Q: What does r²SCAN+rVV10 give for In4SbAs3 [P-43m]?
A: The vibrational Helmholtz free energy at 50 K is 24 meV atom⁻¹, the vibrational Helmholtz free energy at 100 K is 18 meV atom⁻¹, the vibrational Helmholtz free energy at 200 K is -7 meV atom⁻¹, the vibrational Helmholtz free energy at 298 K is -43 meV atom⁻¹, the vibrational Helmholtz free energy at 600 K is -197 meV atom⁻¹ and the vibrational Helmholtz free energy at 1000 K is -461 meV atom⁻¹.

Q: What does r²SCAN+rVV10 give for SiSeS [Cmmm]?
A: The first moment of the normalized silicon partial phonon density of states is 378 1/cm, the first moment of the normalized selenium partial phonon density of states is 144 1/cm and the first moment of the normalized sulfur partial phonon density of states is 266 1/cm.

Task: estimate the r²SCAN result for L10 FeAu.
Answer: single-axis rms displacement u$_{rms}$ (Fe, 0 K) 0.046 angstrom and single-axis rms displacement u$_{rms}$ (Au, 0 K) 0.033 angstrom

Q: What does r²SCAN + spin-orbit coupling give for antimony sulfobromide (SbSBr) [Pnma]?
A: The σ/τ (undoped, 900 K) is 0.00011 ×10¹⁸ per Ω m s.